{"formula": "4H-SiC", "sg": "P63mc", "case": "F on C's site next to Ti on Si's site, 4H polytype, charge 0, spin 1/2, on the hexagonal site of Si and the quasi-cubic site of C, about Cs symmetry, nucleus: Si with 4 C at 1.87 to 1.90 Å, 3.25 Å from the atom with the most spin, mean of 2 alike", "xc": "DD-PBE0 on HSE06 geometries", "net unpaired spin inside the atomic Voronoi polyhedron [electrons]": 0.002}
{"formula": "m-HfO2", "case": "Ta_Hf–C_O, charge +2, spin 1/2, on the O site with 3 Hf at a mean 2.08 Å, about C1 symmetry, nucleus: Hf with 6 O at 2.06 to 2.24 Å and 1 C at 2.28 Å, 2.28 Å from the atom with the most spin", "xc": "PBEsol on HSE06 geometries", "net unpaired spin inside the atomic Voronoi polyhedron [electrons]": 0.011}